compound; symmetry; system; experiment; theory; result
Sr₂Pt₇Al₁₂; #174; -; -; r²SCAN; K0 124 GPa
SiTeS; #14; -; -; HSE06; calculated Eg^dir 2.75 eV
PbZr₂O₂; #139; -; -; HSE06; enthalpy of formation -2.2 eV/atom
HfZn; #221; -; -; r²SCAN; magnetic moment 0.0 Bohr magnetons per atom
KSr₄(BO₃)₃; #40; -; optical gap = 3.91 eV (powder, 298 K, diffuse reflectance); HSE06; calculated Eg 6.0 eV
ZrCo₆Ge₆; #191; (20-23)-oriented surface, NM calculation; -; r²SCAN; γ_surf 1.9 J/m2
ZrRhSb; F-43m; -; -; r²SCAN; K0 149 GPa
Hf₂ZrN₄; #62; -; -; r²SCAN+rVV10; magnetic moment 0.0 Bohr magnetons per atom
Mg4Te3Se; Pm-3m; -; -; diffusion Monte Carlo on cohesion (with LDA's fixed nodes); cohesive energy E_coh from diffusion quantum Monte Carlo 3.11 eV/atom
La₂MoO₅; #83; -; -; r²SCAN+U; mean atomic volume 15 Å³/atom
Li₃SrCuN₂; #74; -; -; r²SCAN; magnetic moment 0.0 Bohr magnetons per atom
stannite CuZn2GaSe4; I-42m; -; -; HSE06; calculated Eg 1.8 eV